compound	space group	case	method	remark	result
ZrVO4	P2/c	neutral V vacancy, 24-atom cell, from the pure elements	r2SCAN meta-GGA	-	defect formation enthalpy ΔHf 9.32 eV
Ti₂W₂CoPt₃Si₈	C2/m, #12	-	DFT (PBEsol)	-	DOS within ~0.4 eV of EF 0.465 states/eV per atom
Sc₂Cr₂CSi₂	C2/m, #12	-	DFT (PBEsol)	-	unit cell dimension a 10.25 Å; unit-cell parameter b 3.453 Å; c lattice constant 6.642 Å; D_calc 4.476 g cm⁻³; average nearest-neighbor distance 2.139 Å; lattice parameter β (conventional cell) 124.2 deg
Zr2O	P42/mnm	(001) surface, 4.9 Å film	DFT-LDA	-	DOS within ~0.2 eV of EF 0.758 states/eV per atom
Cd₂Zn₂S₃Se	P2, #3	neutral V_Se defect, 32-atom supercell, referenced to the pure elements	HSE06 hybrid DFT	doubtful: it includes the strain energy of another functional's geometry	defect formation enthalpy ΔHf 3.02 eV
Au₄Sn₂Bi₃ intermetallic	C2/m, #12	-	PET-OMat-S (machine-learned potential)	doubtful: it relaxed to a cell whose proportions differ from the given one's by over 8%	volume per atom 25.7 Å3/atom
niobium vanadium sulfide (NbV₂S₆)	Cm, #8	-	r²SCAN+D3(BJ)	-	magnetic moment 0.32 μ_B/atom
Ni₂CuAl intermetallic	I4/mmm, #139	Ge_Al defect, substitution level 1/8	DFT (PBEsol)	-	DOS within ~0.4 eV of EF 0.406 states/eV per atom